Simulation summary

DFT (r2SCAN) gives Y₅Bi₁₈IrO₃₆ [P3̄] a shear modulus of elasticity of 27 GPa and a Young's modulus of 70 GPa.
r2SCAN (on a learned potential's structures, which DFT didn't relax again where its forces were small, with any size correction from that potential's own relaxations) gives TiSi2O6 [Pbcn] (ion: Cu, by: interstitial, directions: 1) a lowest energy barrier for long-range migration of interstitial Cu of 1.68 eV.
hybrid DFT (HSE06) gives parakeldyshite (Na₂ZrSi₂O₇) a computed min. direct gap of 6.51 eV.
DFT (r2SCAN) predicts that α-ThC₂ [C2/c] has a density of 9.05 g/cm³, an energy above the lowest-energy combination of other phases of -75 meV per atom, an E_coh of 7.44 eV atom⁻¹ and a density of states at the Fermi energy of 0.34 per eV per atom. Experiment gives it a density of 9 g/cm³ (monoclinic, 298 K) and a cohesive energy of 7.35 eV per atom (monoclinic, atomization energy from thermochemical data at 298 K).